DFT-r2SCAN run on BaCuTeF (P4/nmm) finished: cohesive energy (Ec) = 4.40 eV/atom
r²SCAN+D3 run on cubic BH₄Rb (F4̄3m) finished: bulk modulus B0 = 16 GPa [measured: BH4Rb (Fm-3m): bulk modulus 14.5 GPa]